sodium yttrium osmium hydride (NaYOsH6) in F-43m was studied in r2SCAN, where its atomic volume equals 9.6 Å³/atom. Within PBEsol, Sr2CaMgZn2N4 in Amm2 is found to have an atomic volume of 16.6 Å³/atom.